Calculated properties

formula  case  method  remark  average effective coordination number of Gd  average nearest-neighbor bond length of Gd [Å]  mean Gd Bader charge [e]  minimum Gd–Gd separation [Å]  closest Gd-to-O-vacancy distance [Å]  bond-vector change averaged over bonds far from the dopants [Å]
unsupported (111) nanosheet comprising 6 cationic layers of orthorhombic Pca21-HfO2  Ps ∥ c, OH⁻-covered positive face and H⁺-covered negative face (1 each), 2 Gd on Hf and 1 V_O per 45 Å² cell, dopants in the middle layers  r2SCAN+rVV10  not checked against measurements; the doped film is only metastable  7.8  2.365  2.13  3.54  3.41  0.12